Calculated properties

DFT (PBEsol) gives BeZn3Te3S in Cm a static permittivity of 10.7.